DFT results

Compound  Space group  Functional  Remark  Formation energy [eV/atom]
In2Al3Ga5N10  Pm  revPBE  doubtful: it includes the strain energy of another functional's geometry  -0.05
Ni6Al7In2  R3  LDA  doubtful: it includes the strain energy of another functional's geometry  -0.50